DFT results

WC gives the point defect Mn_Cu (3-fold site) in Cu₄LaCa₂Si₄ (C2/m) (1 in 12) a D(E) averaged from about 0.4 eV below to about 0.4 eV above EF of 0.485 states/eV per atom, a spin polarisation in the vicinity of the Fermi level of -4.90 %, a total magnetic moment per cell of 3.298 Bohr magnetons and a highest spin moment of any atom of 3.310 Bohr magnetons. r2SCAN-L predicts that SrSi₆ (Cmcm) has a D(E) averaged from about 0.4 eV below to about 0.4 eV above EF of 0.288 states/eV per atom. r2SCAN+SOC predicts that Cu₃Ag₄Pt (Pmmm) has a D(E) averaged from about 0.4 eV below to about 0.4 eV above EF of 0.273 states/eV per atom. SCAN+rVV10 gives the point defect W_Zr in ZrSi₂ (C2/c) (1 in 10) a D(E) averaged from about 0.4 eV below to about 0.4 eV above EF of 0.319 states/eV per atom. MS1 gives the point defect v_Hg× in HgSn₂S₃ (I4/mmm) (30-atom cell) a D(E) averaged from about 0.4 eV below to about 0.4 eV above EF of 0.239 states/eV per atom. PBEsol gives the point defect Co_Fe (next to 6 Fe, 4 Ti and 4 Zr) in Fe₃Ti₂Zr (P4/mmm) (1 in 12) a D(E) averaged from about 0.4 eV below to about 0.4 eV above EF of 0.631 states/eV per atom, a spin polarisation in the vicinity of the Fermi level of 6.22 % and a highest spin moment of any atom of 0.547 Bohr magnetons. optB86b-vdW predicts that Ti5Nb2C6N (P1) has a D(E) averaged from about 0.4 eV below to about 0.4 eV above EF of 0.295 states/eV per atom. BEEF-vdW predicts that the point defect Al_Fe in NiCo₂FeB₄ (Pm) (1 in 4) has a D(E) averaged from about 0.4 eV below to about 0.4 eV above EF of 0.426 states/eV per atom.